Computed values

* HfZr2Ni2 (C2/m), species: H2 N2: DFT (r2SCAN) energy given off on taking up H2 1.94 eV per molecule, mass that the first step takes up as H2 0.21 %, energy given off on taking up N2 8.66 eV per molecule, mass that the first step takes up as N2 1.5 %
* Zn8Ti12N9 (P-3), species: H2 O2: DFT (r2SCAN) energy given off on taking up H2 0.88 eV per molecule, mass that the first step takes up as H2 0.12 %, energy given off on taking up O2 9.34 eV per molecule, mass that the first step takes up as O2 1.9 %